WHfS4 (C2/m)
functional: rev-vdW-DF2
DOS near EF (about ±0.4 eV): 0.497 states/eV per atom

WSnS2Te2 (Cm)
functional: r2SCAN+rVV10
DOS near EF (about ±0.4 eV): 0.371 states/eV per atom

Ca2 Ga3 In1 Rh4 (P-4m2, #115), In_Rh^0 (site 1 of 3), 30-atom simulation cell
functional: r2SCAN+SOC
DOS near EF (about ±0.4 eV): 0.429 states/eV per atom

Fe4 Pt1 (I4/m, #87)
functional: r2SCAN+rVV10
DOS near EF (about ±0.4 eV): 0.524 states/eV per atom
spin polarisation near the Fermi level: -51.29 %
highest spin moment of any atom: 2.972 μ_B

Ca1 Hf4 S8 (R-3m, #166), Zr_Hf (site 1 of 2), 1 of 8 replaced
functional: OFR2
DOS near EF (about ±0.4 eV): 0.330 states/eV per atom

Cr1 Ru5 Si4 (P4/mmm, #123), v_Ru^0 (site 3 of 3), 40-atom simulation cell
functional: DFT-PBEsol
remark: not the ground state; doubtful: the cells may differ in a second way, such as a distortion that only some of them made, so their differences needn't come from the stated change
DOS near EF (about ±0.4 eV): 0.418 states/eV per atom
net spin magnetic moment per cell: 0.000 μ_B
highest spin moment of any atom: 0.000 μ_B

Ge1 Nb1 Te4, ultrathin sheet
functional: rMS-RPBEl
DOS near EF (about ±0.4 eV): 0.362 states/eV per atom

cubic dititanium carbide, P_C, 12.5% P substitution
functional: DFT-r2SCAN
DOS near EF (about ±0.4 eV): 0.579 states/eV per atom

Ge2 Sn1 Yb2 (P4/mbm, #127), v_Sn^0, 30-atom simulation cell
functional: DFT-r2SCAN
remark: doubtful: the average over energy may be far from the value at the Fermi level itself, and can even change the other way
DOS near EF (about ±0.4 eV): 4.449 states/eV per atom

Fe4 Mo1 Pt1 (F-43m, #216), Pb_Mo, 1 of 4 replaced
functional: r2SCAN+rVV10
remark: doubtful
DOS near EF (about ±0.4 eV): 0.681 states/eV per atom
spin polarisation near the Fermi level: -34.31 %
net spin magnetic moment per cell: 38.14 μ_B
highest spin moment of any atom: 2.719 μ_B

Nb10 Ti1 (C2/m, #12), Mo_Nb (site 1 of 5), 1 of 30 replaced
functional: DFT-HSE06
DOS near EF (about ±0.4 eV): 1.160 states/eV per atom

Cu1 Mo1 Ti2 (P4/mmm, #123), Mn_Ti, 1 of 16 replaced
functional: r2SCAN+rVV10
DOS near EF (about ±0.4 eV): 0.917 states/eV per atom
spin polarisation near the Fermi level: 0.33 %
net spin magnetic moment per cell: 2.97 μ_B
highest spin moment of any atom: 3.537 μ_B

L21 TaCo2Al, Mo_Ta, 1 of 8 replaced
functional: DFT-PBEsol
DOS near EF (about ±0.4 eV): 0.587 states/eV per atom
spin polarisation near the Fermi level: -9.39 %
net spin magnetic moment per cell: 16.37 μ_B
highest spin moment of any atom: 1.058 μ_B

Ti3Nb2Ru6Al (Pmm2), neutral Nb vacancy (site 1 of 2), 24-atom cell
functional: DFT-HSE06
remark: doubtful: the average over energy may be far from the value at the Fermi level itself, and can even change the other way
DOS near EF (about ±0.4 eV): 0.256 states/eV per atom

Al1 Mg14 Zr1 (Amm2, #38), Ag_Mg (site 5 of 7), 1 of 28 replaced
functional: DFT-PBEsol
DOS near EF (about ±0.4 eV): 0.454 states/eV per atom

Ca4 N1 Sn2 (I4_1/amd, #141), C_N, 1 of 4 replaced
functional: r2SCAN+SOC
DOS near EF (about ±0.4 eV): 0.435 states/eV per atom

In6Se3S2 (C2/m)
functional: MS-PBEl
DOS near EF (about ±0.4 eV): 0.206 states/eV per atom

RhCu2Al3 (P-3m1), neutral N interstitial, 36-atom cell
functional: DFT (LDA)
DOS near EF (about ±0.4 eV): 0.270 states/eV per atom

As4 Rh6 Sc1 (P-6m2, #187), v_Rh^0 (11-fold site), 33-atom simulation cell
functional: DFT-PBEsol
DOS near EF (about ±0.4 eV): 0.514 states/eV per atom

Mo1 Te8 Ti2 W1 (P-6m2, #187), v_Ti^0, 48-atom simulation cell
functional: r2SCAN+rVV10
DOS near EF (about ±0.4 eV): 0.278 states/eV per atom

ditantalum silicide (I4/mcm, #140), Mg_Si, 1 of 8 replaced
functional: DFT-HSE06
DOS near EF (about ±0.4 eV): 0.448 states/eV per atom

Au1 Pt3 Sb8 (R-3, #148)
functional: DFT-HSE06
DOS near EF (about ±0.4 eV): 0.255 states/eV per atom

HfZrN2 (Pmmn), neutral Hf vacancy, 32-atom cell
functional: DFT-r2SCAN
DOS near EF (about ±0.4 eV): 0.262 states/eV per atom

Pt5 S4 Se3 Te3 (P3m1, #156), Te_Se^0 (site 1 of 3), 45-atom simulation cell
functional: HSE06+D3(BJ)
DOS near EF (about ±0.4 eV): 0.153 states/eV per atom

Zr4C2AsSe (P-6m2)
functional: DFT-r2SCAN
DOS near EF (about ±0.4 eV): 0.368 states/eV per atom

Al3 Hf1 Ni4 (R-3m, #166), Cd_Al (8-fold site), 1 of 12 replaced
functional: HSE12s
DOS near EF (about ±0.4 eV): 0.355 states/eV per atom

O8 Ti3 W1 (Immm, #71), v_O^0 (site 1 of 3), 36-atom simulation cell
functional: rMS-RPBEl
DOS near EF (about ±0.4 eV): 0.396 states/eV per atom
spin polarisation near the Fermi level: 46.07 %
net spin magnetic moment per cell: 5.97 μ_B
highest spin moment of any atom: 1.122 μ_B

Al1 Mn2 Zn1 (P4/mmm, #123)
functional: DFT-HSE06
DOS near EF (about ±0.4 eV): 0.269 states/eV per atom
spin polarisation near the Fermi level: -22.06 %
highest spin moment of any atom: 4.200 μ_B

niobium monosulfide (P-6m2, #187), Se_S, 12.5% Se substitution
functional: r2SCAN+SOC
remark: doubtful: the cells may differ in a second way, such as a distortion that only some of them made, so their differences needn't come from the stated change
DOS near EF (about ±0.4 eV): 0.564 states/eV per atom

Pt5NiGe3 (Cm)
functional: DFT-HSE06
DOS near EF (about ±0.4 eV): 0.189 states/eV per atom

C2 Hf1 Ta3 (P-3m1, #164), Na_Hf, 25% Na substitution
functional: r2SCAN+SOC
DOS near EF (about ±0.4 eV): 0.494 states/eV per atom

In1 Pd2 Y2 (P4/mbm, #127)
functional: DFT-r2SCAN
DOS near EF (about ±0.4 eV): 0.543 states/eV per atom